LAK on r2SCAN geometries run on amorphous InGaZnO4 (cooled at 270 K/ps), Ga atom (neighbours O at 1.86, 1.87, 1.88 and 1.89 Å; nearest metal Ga at 3.10 Å; 4.35 Å from the defect) at an O vacancy holding one H (charge 0; as H on metal; the missing O was bonded to 2 In and 1 Ga; nearest metals In at 2.0 Å, Zn at 2.2 Å, Zn at 2.6 Å, Zn at 2.7 Å and Ga at 2.9 Å) (remark: a learned potential made the glass; it may ionize in a larger cell) finished: net s spin on the atom (in its PAW sphere) = 0.002 electrons, net p spin on the atom (in its PAW sphere) = 0.001 electrons, net d spin on the atom (in its PAW sphere) = 0.000 electrons
r²SCAN run on Cd2PdLa (Cmcm), r2SCAN structure, axes a < c < b finished: ballistic conductance per area (across the (001) plane) = 0.306 ×10¹⁵ S/m², ballistic conductance per area (across the (100) plane) = 0.444 ×10¹⁵ S/m², ballistic conductance per area (across the (010) plane) = 0.218 ×10¹⁵ S/m², ballistic conductance per area (across the (110) plane) = 0.422 ×10¹⁵ S/m², ballistic conductance per area (across the (101) plane) = 0.421 ×10¹⁵ S/m², ballistic conductance per area (across the (011) plane) = 0.286 ×10¹⁵ S/m²
CCSD(T)//ωB97X-D3(BJ) run on the gas-phase dissociative ionization e⁻ + ZnH(OiPr) → Zn(OiPr) + H⁺ + 2 e⁻ (remark: not checked against measurements) finished: thermochemical threshold energy at 0 K = 17.06 eV
HISS run on beta-silicon nitride, Si_N–Vac_N pair, on the N site with 3 Si neighbours at a mean 1.74 Å and the N site with 3 Si neighbours at a mean 1.74 Å, net spin 0 μB at charge -2 and 1 μB at charge -3 (remark: such barriers missed their lab check, and real ones can be far lower) finished: classical capture barrier from the configuration-coordinate curves (electron capture at charge -2) = 0.03 eV, Marcus capture barrier (electron capture at charge -2) = 0.04 eV
r2SCAN on r2SCAN+rVV10 geometries run on a free-standing (100) film of 8 cation layers cut from tetragonal (P42/nmc) ZrO2, indexed on a 3.6 × 3.6 × 5.2 Å cell, with 3 H2O taken up on each face per 37 Å² cell (remark: the same calculation in r2SCAN+rVV10 missed its lab check) finished: surface energy (mean of both faces, relative to the crystal and free H2O at 0 K) = -0.19 J/m²
DD-PBE0 on HSE06 geometries run on monoclinic hafnium oxide (P21/c), In_Hf, charge 0, spin 1/2, about C1 symmetry, nucleus: Hf with 7 O at 2.03 to 2.27 Å, 4.68 Å from the atom with the most spin (remark: a lower, rearranged state exists; the isotropic part lacks core polarization) finished: isotropic ¹⁷⁷Hf hyperfine coupling a = 7.66 MHz, axial ¹⁷⁷Hf hyperfine coupling b (A∥ = a + 2b) = 0.90 MHz
B2GP-PLYP-D3(BJ)//ωB97X-D3(BJ) run on gas-phase dissociative electron attachment e⁻ + As(OMe)2 → As(OMe) + OCH3⁻ (remark: not checked against measurements) finished: thermochemical threshold energy at 0 K = 1.54 eV
r²SCAN run on amorphous indium gallium zinc oxide with an atomic ratio of In:Ga:Zn = 3:1:2, Ga atom (bonded to 5 O; 3.88 Å from the defect) at interstitial H (charge +1; as a hydroxyl; nearest metals Zn at 2.4 Å, In at 2.7 Å, In at 2.7 Å, In at 2.7 Å and Ga at 3.4 Å) (remark: such values missed their lab check; a learned potential made the glass) finished: quadrupole coupling C_Q of ⁷¹Ga = -14.9 MHz, field-gradient asymmetry η = 0.74